DFT results

Q: What does DD-RSH-CAM give for C₁₂H₁₂S₄ (space group P2₁/c, monoclinic)?
A: The calculated smallest direct gap is 3.434 eV.

Q: What does DFT (PBEsol) give for HfZrPt₂AlBi (space group I4̄, tetragonal) (-2% strain applied along the [001] axis)?
A: The calculated smallest direct gap is 0.834 eV.